Calculated properties

## AlN(0001) with 0.75 F per top-layer Al atom, surface Al atom (bonded to F and 3 N; 1.7 Å below the adsorbate-free surface's top heavy atom; one of 2 alike) beside reacted GaMe3 (split into C2H6Ga (on Al and F) and CH3 (on Al)), adsorbed at a surface density of 1.00 × 10¹⁴ per cm²
r²SCAN ΔSCF on r²SCAN+rVV10 geometries results
remark: its lab check passed, but had no case like this; the slab has an unscreened polarization field; other products may be lower
final-state (screening) part of the Al 2p3/2 shift (relative to the substrate's own line): 0.42 eV